Ba₃I₈Li₂ (C2/m, #12) by r2SCAN+rVV10 -> average Bader charge of Li 0.90 e, average Bader charge of Ba 1.52 e, average Bader charge of I -0.79 e
Al₈CaMg₃ (P3m1, #156) by DFT (r2SCAN) -> maximum ρλ over the transport axes 17.9 ×10⁻¹⁶ Ω m²
TlMn4O8 (C2/m) by r2SCAN+U -> calculated E_gap with SO coupling 0.00 eV
Ca₂GePd₃Si₄ (P4̄m2, #115) by DFT (r2SCAN) -> ratio of absorption cross-section to particle volume for a small sphere suspended in water at wavelengths of 400 to 700 nm 21 μm²/μm³, ratio of absorption cross-section to particle volume for a small sphere suspended in water at wavelengths of 700 to 1350 nm 6.4 μm²/μm³
C₇H₅NO₄ (P1̄, #2) by hybrid DFT (HSE06) -> calculated direct band gap 4.03 eV, calculated E_gap with SO coupling 3.81 eV
AgBr₂Cl₂Rb₂ (Pmm2, #25) by r2SCAN+rVV10 -> VB1–VB2 splitting in the spin channel of the VBM 0.80 eV
C₆H₁₈Cl₄N₂Pd (P1̄, #2) by hybrid DFT (HSE06) -> calculated E_gap 2.84 eV
CuNi₂Pd (P4/mmm, #123) by DFT (r2SCAN) -> V/N 11.9 Å^3/atom